DFT results

Within DFT-PBEsol, Ti2NbHfN4 (I4/mmm) is found to have an electronic density of states near the Fermi level (within about 0.2 eV) of 0.432 states/eV per atom, an arithmetic mean of the Voigt and Reuss shear moduli of 177.5 GPa, an E_Hill of 445.1 GPa, a C11 of 652.2 GPa, a C12 of 128.3 GPa and a C13 of 120.1 GPa.
NiNb (P4/mmm) was studied in DFT (LDA), where its electronic density of states near the Fermi level (within about 0.2 eV) equals 0.864 states/eV per atom, its mean Fermi velocity ⟨vF⟩ equals 4.659 10⁵ m/s, its arithmetic mean of the Voigt and Reuss shear moduli equals 52.92 GPa, its E_Hill equals 147.2 GPa, its C11 equals 343.3 GPa and its C12 equals 149.5 GPa. Measurements on NiNb (amorphous) find a Young's modulus of 129 GPa.
Within hybrid DFT (HSE06), Au4W (R-3m) is found to have an electronic density of states near the Fermi level (within about 0.2 eV) of 0.433 states/eV per atom, a C11 of 212.4 GPa, a C12 of 235.4 GPa, a C13 of 121.5 GPa, a C33 of 247.7 GPa and a C44 of 29.12 GPa.
Within hybrid DFT (HSE06), Zn5Co (R32) is found to have an electronic density of states near the Fermi level (within about 0.2 eV) of 0.250 states/eV per atom.
Au2MgSr (P4/mmm) (cell parameters taken from CaMgAu2) was studied in DFT (LDA), where its electronic density of states near the Fermi level (within about 0.2 eV) equals 0.440 states/eV per atom.
ordered Si0.5Ge0.125Sn0.375 (Pmm2) (+1.6% biaxial strain parallel to (010)) was studied in DFT-PBEsol, where its electronic density of states near the Fermi level (within about 0.2 eV) equals 0.069 states/eV per atom, its strain energy Es equals 5.483 meV/atom and its direction-averaged in-plane stress σip (positive for tension) equals 2.085 GPa.
Mn4BC (I422) was studied in WC, where its electronic density of states near the Fermi level (within about 0.2 eV) equals 1.122 states/eV per atom.
RhFe2Mn (I4/mmm) was studied in DFT (r2SCAN), where its electronic density of states near the Fermi level (within about 0.2 eV) equals 0.738 states/eV per atom, its mean Fermi velocity ⟨vF⟩ equals 3.955 10⁵ m/s, its spin polarization ratio near the Fermi energy equals -45.54 % and its largest atomic spin magnetic moment equals 3.414 Bohr magnetons.